Computed values

r²SCAN+D3(BJ)-ATM gives a neutral copper vacancy (site 2 of 2) in ScCu4In3O8 [P2/m, no. 10] (32-atom supercell, referenced to the pure elements) (remark: doubtful: it includes the strain energy of another functional's geometry) a formation energy of 1.37 eV.
r²SCAN+D3(BJ) gives a neutral selenium-on-tellurium antisite defect (site 1 of 3) in Cd5ZnSe3Te3 [P3m1, no. 156] (36-atom supercell, referenced to the pure elements) a formation energy of -0.52 eV.
SevenNet-l3i5 (machine-learned potential) predicts that a neutral aluminum-on-copper antisite defect in CuAl4 [I4/mmm, no. 139] (25-atom supercell, Al-rich conditions) has a formation energy of 0.39 eV.
PBEsol gives a neutral aluminum-on-nickel antisite defect in Ni2Cu3Al3 [P-62m, no. 189] (24-atom supercell, referenced to the pure elements) a formation energy of 1.63 eV.
r2SCAN gives the neutral calcium self-interstitial in BaCa3Se4 [P63/mmc, no. 194] (48-atom supercell, referenced to the pure elements) a formation energy of 3.24 eV.
PBEsol gives a neutral beryllium vacancy in SrBeAsH [P4/nmm, no. 129] (32-atom supercell, referenced to the pure elements) (remark: doubtful) a formation energy of 1.58 eV.
N12 predicts that a neutral vanadium-on-palladium antisite defect in V2Pd [Fd-3m, no. 227] (24-atom supercell, V-rich conditions) (remark: doubtful: it includes the strain energy of another functional's geometry) has a formation energy of 0.51 eV.
HSE06 gives a neutral zinc vacancy (site 2 of 5) in CdZn5O6 [Cm, no. 8] (24-atom supercell, referenced to the pure elements) (remark: doubtful: it includes the strain energy of another functional's geometry) a formation energy of 6.64 eV.
HSE06 predicts that a neutral gallium-on-aluminum antisite defect (next to 1 N) in Ga3Al3NAs5 [Pm, no. 6] (24-atom supercell, referenced to the pure elements) (remark: doubtful: it includes the strain energy of another functional's geometry) has a formation energy of 0.69 eV.
SevenNet-0 (machine-learned potential) gives a neutral Zn-on-Cd antisite in CdHgZn2S4 [Pm] (32-atom cell, from the pure elements) a formation energy of -0.39 eV.
PBEsol+D3(BJ) predicts that the neutral copper interstitial in Al5P2Sb3 [I-4m2, no. 119] (50-atom supercell, referenced to the pure elements) (remark: doubtful: it includes the strain energy of another functional's geometry) has a formation energy of 1.56 eV.
rMS-RPBEl predicts that a neutral S-on-Se antisite (site 6 of 6) in W2Mo3S4Se6 [Cm] (30-atom cell, from the pure elements) (remark: doubtful: it includes the strain energy of another functional's geometry) has a formation energy of -0.34 eV.
PBEsol predicts that a neutral titanium vacancy (14-fold site) in Ti2Ru [P4/mmm, no. 123] (24-atom supercell, Ti-rich conditions) has a formation energy of 2.62 eV.
r2SCAN gives a neutral carbon vacancy (site 7 of 8) in Hf5Ti3C8 [P1, no. 1] (48-atom supercell, referenced to the pure elements) a formation energy of 0.98 eV.
MS-B86bl predicts that a neutral indium vacancy in Hf3Fe2In [P4/mmm, no. 123] (24-atom supercell, referenced to the pure elements) (remark: doubtful: it includes the strain energy of another functional's geometry) has a formation energy of 2.48 eV.
GAM gives a neutral sulfur vacancy in HgAl2S4 [I-4, no. 82] (35-atom supercell, referenced to the pure elements) (remark: doubtful: it includes the strain energy of another functional's geometry) a formation energy of 1.90 eV.
r2SCAN predicts that a neutral magnesium vacancy (site 3 of 3) in Mg3InAlO6 [R3m, no. 160] (33-atom supercell, referenced to the pure elements) has a formation energy of 9.50 eV.
PBEsol predicts that a neutral Cr vacancy in TiCrC2 [P63/mmc] (32-atom cell, from the pure elements) has a formation energy of 4.96 eV.
PBEsol gives a neutral zinc vacancy (next to 4 S) in CdZn3S3Se [P3m1, no. 156] (32-atom supercell, referenced to the pure elements) a formation energy of 3.76 eV.
HSE06 gives a neutral scandium vacancy (site 2 of 3) in YSc3In2N6 [C2, no. 5] (36-atom supercell, referenced to the pure elements) (remark: doubtful: it includes the strain energy of another functional's geometry) a formation energy of 10.23 eV.
optB86b-vdW gives a neutral vanadium vacancy in HfVCo4 [F-43m, no. 216] (24-atom supercell, referenced to the pure elements) (remark: doubtful: it includes the strain energy of another functional's geometry) a formation energy of 1.58 eV.
PBEsol predicts that a neutral Ag vacancy in Ag2RhCl6 [R-3] (36-atom cell, from the pure elements) (remark: doubtful: it includes the strain energy of another functional's geometry) has a formation energy of 0.95 eV.
PET-OMAD-S (machine-learned potential) predicts that a neutral nitrogen vacancy in TiTaAlN [P-6m2, no. 187] (32-atom supercell, referenced to the pure elements) has a formation energy of 3.63 eV.
r2SCAN predicts that a neutral bismuth vacancy (site 1 of 2) in KBi2SbO6 [R3, no. 146] (40-atom supercell, referenced to the pure elements) (remark: doubtful) has a formation energy of 4.70 eV.
MACE-MPA-0 (machine-learned potential) predicts that the neutral selenium self-interstitial in In3SbSe2 [I4/mmm, no. 139] (30-atom supercell, referenced to the pure elements) has a formation energy of 0.87 eV.
r²SCAN+SOC gives a neutral rhodium-on-vanadium antisite defect in V2RhC [P63/mmc, no. 194] (32-atom supercell, referenced to the pure elements) (remark: doubtful: it includes the strain energy of another functional's geometry) a formation energy of 1.70 eV.
MACE-MPA-0 (machine-learned potential) predicts that a neutral silver vacancy (4-fold site) in SrAg5Se4 [Immm, no. 71] (30-atom supercell, referenced to the pure elements) has a formation energy of 0.87 eV.
r2SCAN predicts that a neutral platinum vacancy (site 4 of 5) in WPt14Pd [P4/mmm, no. 123] (32-atom supercell, referenced to the pure elements) has a formation energy of 0.97 eV.
vdW-DF-cx gives a neutral In interstitial in La9In3C2 [P-3m1] (28-atom cell, from the pure elements) (remark: doubtful: it includes the strain energy of another functional's geometry) a formation energy of 0.88 eV.
r2SCAN predicts that a neutral oxygen vacancy (site 2 of 4) in sodium lanthanum titanate [Pmn21, no. 31] (40-atom supercell, referenced to the pure elements) has a formation energy of 5.65 eV.
PBEsol gives a neutral oxygen vacancy (site 1 of 3) in magnesium sulfate [Pmn21, no. 31] (24-atom supercell, referenced to the pure elements) a formation energy of 2.81 eV.
rSCAN gives a neutral H interstitial in Ge7Si7C2 [Cm] (32-atom cell, from the pure elements) (remark: doubtful: it includes the strain energy of another functional's geometry) a formation energy of 0.19 eV.